Calculations on rhombohedral In3Al2F9 [R-3c, #167] with hybrid DFT (HSE06) yield a calculated min. direct gap of 4.77 eV and a calculated band gap including spin-orbit coupling of 4.63 eV.
Calculations on tetragonal Sr4AgIn3 [P4/mmm, #123] with DFT (r2SCAN) yield a reflection dip wavelength λ_dip of 500 nm and a reflectance at the dip of 51 %.
Calculations on ScPd3In2 [P4/mmm] with DFT (r2SCAN) yield a real part of the relative permittivity at 633 nm of -3.9 and an imaginary permittivity ε″ at 633 nm of 13.
Calculations on monoclinic Sr2NiF7 [P21/c, #14] with r2SCAN+U yield an energy above the convex hull of 1 meV atom⁻¹ and a density ρ of 4.53 g/cc.
With DFT (r2SCAN), we obtain for AgZn3InS5 [P1] an energy separation ΔE to the next valence band of 0.01 eV.
Calculations on orthorhombic Ca3MoN3 [Cmcm, #63] with DFT (r2SCAN) yield a plasma frequency ω_p of 0.41 eV, an RMS Fermi velocity of 1.74 ×10⁵ m/s, a figure of merit ρ_0λ of 610 ×10⁻¹⁶ Ω m², a lowest plasma frequency ω_p of 0.24 eV, a maximum plasma frequency of 0.62 eV and a resistivity–mean free path product along the best axis of 291 ×10⁻¹⁶ Ω m².
With DFT (r2SCAN), we obtain for orthorhombic Ni5Pt [Cmmm, #65] an enthalpy of formation of -0.1 eV per atom.
Calculations on hexagonal NdNiIn [P-62m, #189] with DFT (r2SCAN) (remark: metallic, and in good metals electrons carry most of the heat) yield a B/G of 3.05, a P-wave velocity V_P of 3.84 km s⁻¹, a shear wave velocity of 1.83 km s⁻¹, an average sound velocity of 2.06 km s⁻¹, a Θ_D of 221 K and a minimum lattice thermal conductivity of 0.54 W m-1 K-1.
Calculations on Ca2PtGe2 [P4/mbm] with DFT (r2SCAN) yield a calculated band gap including spin-orbit coupling of 0.00 eV.
Calculations on hexagonal Ti3Ir2Sn3 [P-62m, #189] with DFT (r2SCAN) yield a reflection dip wavelength λ_dip of 440 nm and a reflectance at the dip of 50 %.
With DFT (r2SCAN), we obtain for tetragonal CaIn2Ga [I4/mmm, #139] a maximum ρλ over the transport axes of 14.8 ×10⁻¹⁶ Ω m².
Calculations on monoclinic Hf2ZrTi3N6 [C2/m, #12] with DFT (r2SCAN) yield a σ_abs/V for a small spherical nanoparticle in water at λ = 400–700 nm of 52 μm²/μm³ and a σ_abs/V for a small spherical nanoparticle in water at λ = 700–1350 nm of 1.7 μm²/μm³.